initially bare anatase TiO2(001), after replacing 7.0 O per nm² by S, 1.28 nm² cell by RPBE//r²SCAN+rVV10 (remark: the starting surface has a lower form) -> shift of the vacuum level from the unmodified surface (against the potential deep in the slab) 1.37 eV
initially bare GaN(10-10), after adsorbing 3.0 HBr per nm², 0.99 nm² cell by RPBE//r²SCAN+rVV10 -> shift of the vacuum level from the unmodified surface (against the potential deep in the slab) 1.02 eV
clean SrO-terminated tetragonal SrTiO3(001) surface after substitution of 0.8 O nm⁻² by 2 Br each, 1.21 nm² surface cell by rev-vdW-DF2//r²SCAN+rVV10 -> shift of the vacuum level from the unmodified surface (against the potential deep in the slab) 1.76 eV
rearranged bare monoclinic ZrO2(001) after replacement of 11.2 O/nm² with 2 F each, 1.07 nm² surface cell by RPBE//r²SCAN+rVV10 (remark: a rebuilt layer, which a real surface needn't reach) -> shift of the vacuum level from the unmodified surface (against the potential deep in the slab) -0.17 eV
clean (2×2) adatom-reconstructed Si(111) surface, with rest atoms, after uptake of 3.9 F atoms/nm², 1.53 nm² surface cell by rev-vdW-DF2//r²SCAN+rVV10 (remark: r2SCAN+rVV10 missed its lab check on level shifts) -> shift of the vacuum level from the unmodified surface (against the potential deep in the slab) 0.71 eV
Ge(110), with one H on each top Ge atom, after adsorbing 2.2 HCl per nm², 1.36 nm² cell by r²SCAN+rVV10 (remark: a rebuilt layer, which a real surface needn't reach; this method missed its lab check on level shifts) -> shift of the vacuum level from the unmodified surface (against the potential deep in the slab) 0.57 eV
4H-SiC(0001) with a full H monolayer on the surface Si atoms, after 12.2 nm⁻² of the H have been replaced by I, 0.98 nm² surface cell by r²SCAN+rVV10 (remark: a rebuilt layer, which a real surface needn't reach; on the hexagonally stacked one of this polytype's two terraces; this method missed its lab check on level shifts) -> shift of the vacuum level from the unmodified surface (against the potential deep in the slab) 0.87 eV
AlN(0001) with 75% of the surface Al atoms terminated by NH2 and 25% by NH3, after adsorption of 8.0 HCl/nm², 1.00 nm² surface cell by HSE06//r²SCAN+rVV10 (remark: the polar slab has an unscreened field) -> shift of the vacuum level from the unmodified surface (against the potential deep in the slab) 1.73 eV